{"formula": "beta-Ga2O3", "case": "substitutional Re impurity at the Ga site, Ga site with O coordination number 6 and average bond distance 2.00 Å, supercell moment 2 μB for charge +2, 3 μB for charge +1", "xc": "DD-r2SCAN", "remark": "the carrier changes its orbital on the way; the host also self-traps holes; such barriers missed their lab check, and real ones can be far lower", "hole capture barrier from Marcus theory (initial charge state +1) [eV]": 0.33}